First-principles data

clean Mo(110), surface Mo atom (bonded to 10 Mo, and to Al of the adsorbate; 0.1 Å below the adsorbate-free surface's top heavy atom) beside the adsorbed product of the step AlHMe2 → AlMe2* + H*, areal coverage of 0.89 per square nanometer by PBEsol ΔSCF on r2SCAN+rVV10 geometries (remark: its lab check passed, but had no case like this; the product may have lower forms) => Mo 3d5/2 core-level binding energy (CLBE, Fermi-level reference, aligned to one measured peak) 227.48 eV, molybdenum 3d5/2 core-electron binding energy shift (ΔCEBE) from the same level in the substrate -0.41 eV